{"compound": "MgCd3Hg2S6", "space_group": "Cm", "system": "Al substituting for Hg (site 1 of 2), 1 in 6", "method": "HSE06", "calculated widest gap near the Fermi level [eV]": 1.684, "calculated gap between filled and empty levels [eV]": 0.000}